DFT results

PBEsol gives MoPt4 [I4/mmm] a bulk modulus K of 290 GPa.

HSE06+D3(BJ) predicts that RbNbOI4 [P-1] has a computed energy gap of 1.15 eV.

HSE12s gives TaW2Mo4 (010) [Cm] (4.7 Å thin film) a density of states within about 0.2 eV of the Fermi energy of 0.756 states/eV per atom.

r2SCAN gives Ti2Nb (001) [I4/mmm] (4.4 Å thin film) an E_surf of 1.70 J m-2.

r2SCAN gives V_Mg^× (next to 4 Mg and 12 Ni) in Mg3Ni8Sn [Cm] (36-atom supercell) a density of states within about 0.4 eV of the Fermi energy of 0.939 states/eV per atom.

PET-OMat-S (machine-learned potential) predicts that Cu4C4N4Se3S [R3m] has a ΔHf of 0.18 eV per atom.

PBEsol predicts that Ti8In (001) [I4/mmm] (5.9 Å thin film) has a WF of 3.87 eV.

PBEsol+DMFT gives ScVAu4 [P4/mmm] a computed energy gap of 0.00 eV.

PBEsol gives Ti6CuTeSe [P-6] a volume per atom of 16.2 Å^3/atom.

SevenNet-0 (machine-learned potential) gives a neutral Sb vacancy (next to 1 Co and 3 Fe) in Ti2FeCoSb2 [R3m] (24-atom cell, from the pure elements) an energy of formation of 3.24 eV.

PET-OMat-S (machine-learned potential) predicts that PtAu3 [Pmmm] has a volume per atom of 17.3 Å^3/atom.

BLYP predicts that the (11-20) surface of Hf2GaN [R-3m] (9.5 Å film) has a density of states within about 0.2 eV of the Fermi energy of 0.410 states/eV per atom.

HSEsol predicts that TiRhP [P-62m] has a density of states within about 0.2 eV of the Fermi energy of 0.312 states/eV per atom.

BEEF-vdW predicts that IrPtGe2 (001) [P21/m] (18.6 Å thin film) has a WF of 4.72 eV.

BEEF-vdW gives La5AgIn4 (110) [P4/mmm] (7.8 Å thin film) (remark: doubtful: it includes the strain energy of another functional's geometry) an E_surf of 0.81 J m-2.

PBEsol predicts that the (11-20) surface of InAlPSb [P3m1] (6.3 Å film) has an ionization potential of 5.08 eV.